First-principles data

DLPNO-CCSD(T)/CBS//B3LYP-D4 plus ωB97M-V/SMD solvation predicts that the aqueous cleavage of the Si-Si bond of SiH(SiH3)2-SiH3 (a cluster model of silicon) by F⁻ (4 further explicit waters, etchant at 1 mol/L, an alternative to the lowest path found, associative path) (remark: this method missed its lab check) has a Gibbs energy barrier at 25 °C (largest rise from the reactants or any minimum reached first) of 125.1 kJ/mol.
r2SCAN on HSE06 geometries predicts that Ca on Hf's site next to interstitial H in monoclinic HfO2 (P21/c) (charge 0, spin 1/2, about C1 symmetry, nucleus: Hf with 7 O at 2.07 to 2.16 Å, 2.07 Å from the atom with the most spin) (remark: this charge is never the stable one) has a net spin on the atom (in its Voronoi cell) of -0.017 electrons.
r2SCAN ΔSCF on r2SCAN+rVV10 geometries predicts that a C atom (in a molecule with no bond to the surface; bonded to H and 2 C; one of 5 alike) of intact adsorbed aniline on α-cristobalite SiO2(101) with 4.9 single silanols per nm² (coverage 0.61 per nm²) (remark: not checked against measurements) has a core-level C 1s binding-energy shift (relative to C bonded to H and 2 C in gaseous aniline, a mean over 5 such atoms) of 0.31 eV, an initial-state part of the C 1s shift (relative to C bonded to H and 2 C in gaseous aniline, a mean over 5 such atoms) of 0.92 eV and a final-state (screening) part of the C 1s shift (relative to C bonded to H and 2 C in gaseous aniline, a mean over 5 such atoms) of -0.61 eV.
r2SCAN+rVV10 gives a single Si adatom on Si(100)-(2×1), with one Cl on each dimer atom (remark: a lower site may have been missed; relaxed in another spin state, of nearly the same energy) a distance to the nearest Si atom (at the easiest hop's saddle) of 2.39 Å, a height above the clean surface's outermost atom (at the easiest hop's saddle) of -1.84 Å, a Bader charge (at the easiest hop's saddle) of 0.14 e and a magnitude of its Hirshfeld spin moment (at the easiest hop's saddle) of 0.62 μB.
rev-vdW-DF2 gives an ordered monolayer of the amine C6H7N (R-NH2 → RNH2*, R = phenyl) on pristine (10-10) surface of wurtzite ZnO (remark: this kind of calculation missed its lab check) a packing density with the lowest energy per molecule (out of 2.39, 2.98 and 3.98) of 2.39 molecules/nm².
ωB97M-V/C-PCM//B3LYP-D4 with no outer waters and a literature proton hydration energy gives the aqueous half-reaction [WF5(OH)] + e⁻ ⇌ [WF5(OH)]⁻ (remark: the same calculation in ωB97M-V/SMD missed its lab check) a standard reduction potential vs SHE of 0.76 V.
rev-vdW-DF2 predicts that one substitutional antimony atom on the titanium sublattice 4.6 Å beneath the Si/Ti-terminated (131) facet of TiSi2 in the C54 structure (c > b > a cell setting) has a height of Sb above the clean surface's top atoms of -4.42 Å, a displacement of Sb from the lattice site of 0.24 Å, a distance from Sb to the nearest Si of 2.68 Å, a distance from Sb to the nearest Ti of 3.12 Å, a Bader charge of Sb of 0.00 e and a largest displacement of a host atom of 0.42 Å.
r2SCAN+rVV10 gives a short-circuited bottom SrRuO3(001) (SrO-terminated) / tetragonal P4mm BaTiO3(001) / top Au(001) capacitor (17 cation planes with TiO2 terminal layers, cubic perovskite SrRuO3 plus fcc Au taking the film's in-plane lattice constant, abrupt single-domain, negative polarization bound charge at the top interface) (remark: the same calculation in HSE06 missed its lab check; sensitive to the k-mesh; a band edge is near the Fermi level in r2SCAN+rVV10, so carriers may spill into the film) an electron barrier (interface that the polarization points away from) of 0.17 eV, an electron barrier (interface that the polarization points toward) of 0.16 eV, a hole barrier (interface that the polarization points away from) of 2.06 eV and a hole barrier (interface that the polarization points toward) of 2.07 eV.